w-AlN, carbon at an interstitial site (Cᵢ), charge +3, spin 1/2, about C3v symmetry, nucleus: Al with 4 N at 1.81 to 1.94 Å and 1 C at 2.24 Å, 2.24 Å from the atom with the most spin, mean of 3 alike / DD-PBE0 on HSE06 geometries (remark: this charge is never the stable one; a lower, rearranged state exists; the sign means little, as η is near 1) / ²⁷Al quadrupolar coupling constant: -14.3 MHz
sapphire (Al₂O₃), arsenic dopant on an aluminum site (AsAl), charge +1, spin 1/2, about C3 symmetry, nucleus: Al with 6 O at 1.85 to 1.97 Å, 3.54 Å from the atom with the most spin, mean of 3 alike / DD-PBE0 on HSE06 geometries (remark: this charge is never the stable one; the sign means little, as η is near 1) / ²⁷Al quadrupolar coupling constant: 2.03 MHz